When Ta on Mo's site in free-standing monolayer 2H-MoSe2 is calculated with r2SCAN+rVV10 (remark: not checked against measurements), the zero-charge formation energy from bcc Ta and bcc Mo metals is -0.30 eV.
We ran HSE06 on an adatom of S on free-standing monolayer MoS2 (2H) under 2% biaxial compression (remark: not checked against measurements) and found that its E_f (q = 0) vs. α-S is 1.18 eV, its neutral defect formation energy (Mo-rich) is 2.62 eV and its neutral defect formation energy (S-rich) is 1.18 eV.
We ran HSE06 on S-site As in free-standing GaS single layer (remark: not checked against measurements) and found that its neutral formation energy referenced to solid As and α-S is 2.16 eV.
When 2% biaxially compressed free-standing ML 2H-WSe2 containing one Re_W defect is calculated with rev-vdW-DF2 (remark: a lower bound, as the guest's own compounds aren't counted; not checked against measurements), the formation energy E_f of the neutral defect in the W-rich limit, relative to hcp Re is 1.52 eV and the formation energy E_f of the neutral defect in the Se-rich limit, relative to hcp Re is 0.08 eV.
We ran rev-vdW-DF2 on In-site Al in free-standing InSe single layer (remark: a lower bound, as the guest's own compounds aren't counted; not checked against measurements) and found that its E^f(q = 0) at the In-rich limit, Al chemical potential set by bulk fcc Al is -0.56 eV and its E^f(q = 0) at the Se-rich limit, Al chemical potential set by bulk fcc Al is -1.45 eV.
When P substituting for S beside an empty S site in the other S sublayer of an unsupported 2H-WS2 monolayer is calculated with HSE06 (remark: not checked against measurements), the formation energy when neutral (from black P and α-S) is 5.07 eV.
When Sn_S point defect in suspended monolayer 1T-HfS2 is calculated with HSE06 (remark: depends on the cell's size; a lower bound, as the guest's own compounds aren't counted; not checked against measurements), the E_form (neutral, Hf-rich, α-Sn reservoir) is 1.92 eV and the E_form (neutral, S-rich, α-Sn reservoir) is 4.57 eV.
We ran rev-vdW-DF2 on one Au adatom on unsupported puckered single-layer GeSe (remark: not checked against measurements) and found that its neutral defect formation energy referenced to fcc Au is 1.76 eV.
We ran rev-vdW-DF2 on Ga_Sn point defect in unsupported puckered 2D SnS (remark: a lower bound, as the guest's own compounds aren't counted; not checked against measurements) and found that its uncharged-defect formation energy (Sn-rich, μ_Ga from solid Ga) is 0.64 eV and its uncharged-defect formation energy (S-rich, μ_Ga from solid Ga) is -0.19 eV.
We ran r2SCAN+rVV10 on free-standing 2H-MoTe2 monolayer with N at the Te site (remark: a lower bound, as the guest's own compounds aren't counted; not checked against measurements) and found that its E^f(q = 0) at the Mo-rich limit, N chemical potential set by gaseous N2 is 0.48 eV and its E^f(q = 0) at the Te-rich limit, N chemical potential set by gaseous N2 is 0.81 eV.
When a vacancy of Pd in free-standing monolayer PdS2 (pentagonal) is calculated with r2SCAN+rVV10 (remark: not checked against measurements), the neutral defect formation energy referenced to fcc Pd is 2.59 eV, the neutral defect formation energy (S-rich) is 1.94 eV and the neutral defect formation energy (Pd-rich) is 2.59 eV.
When 1T-SnSe2 (monolayer, free-standing), defect: Sn adatom is calculated with r2SCAN+rVV10 (remark: depends on the cell's size; a carrier spreads over the cell; not checked against measurements), the E_f (q = 0) vs. α-Sn is 0.32 eV, the neutral defect formation energy (Sn-rich) is 0.32 eV and the neutral defect formation energy (Se-rich) is 1.43 eV.
We ran rev-vdW-DF2 on Fe interstitial impurity inside a free-standing octahedral (1T) SnS2 monolayer (remark: the same atoms are lower as another defect; not checked against measurements) and found that its formation energy of the neutral defect relative to bulk bcc Fe is 1.29 eV.
We ran rev-vdW-DF2 on CH3 substituting for N in freestanding monolayer h-BN (remark: the same atoms are lower as another defect; depends on the cell's size; not checked against measurements) and found that its formation energy when neutral (from graphite, H2 gas and N2 gas) is 3.46 eV.
When N-for-S substitution in a suspended 2H Janus MoSSe monolayer is calculated with rev-vdW-DF2 (remark: not checked against measurements), the formation energy of the neutral defect, referenced to N2 gas and α-S is 1.87 eV.
We ran rev-vdW-DF2 on Pd_Pt point defect in suspended monolayer 1T-PtS2 (remark: not checked against measurements) and found that its formation energy when neutral (from fcc Pd and fcc Pt) is 0.52 eV.
We ran rev-vdW-DF2 on Mo_Hf point defect in suspended monolayer 1T-HfSe2 (remark: depends on the cell's size; not checked against measurements) and found that its formation energy when neutral (from bcc Mo and hcp Hf) is 3.52 eV.
When W_Pt point defect in suspended monolayer 1T-PtSe2 is calculated with HSE06 (remark: a hybrid suits the metal reservoir poorly; a lower bound, as the guest's own compounds aren't counted; not checked against measurements), the formation energy of the neutral defect, Pt-rich, relative to body-centred cubic W is 1.47 eV and the formation energy of the neutral defect, Se-rich, relative to body-centred cubic W is -0.08 eV.
We ran r2SCAN+rVV10 on a single aluminum atom adsorbed on a suspended GaSe monolayer (remark: not checked against measurements) and found that its neutral defect formation energy referenced to fcc Al is 2.91 eV.
We ran rev-vdW-DF2 on a vacancy of Se beside a vacancy of Se in free-standing monolayer PdSe2 (pentagonal) (remark: not checked against measurements) and found that its ΔEf (q = 0, solid Se reference) is 4.13 eV, its neutral defect formation energy (Se-rich) is 4.13 eV and its neutral defect formation energy (Pd-rich) is 3.75 eV.